First-principles data

When palladium substituting for zirconium in monoclinic zirconia (spin-polarized, total moment 0 μB at charge state -2 and 1 μB at charge state -3) is calculated with HISS, the configuration coordinate displacement ΔQ for the -2/-3 transition is 2.25 amu^½ Å and the largest single-atom relaxation between charge states -2 and -3 is 0.21 angstrom.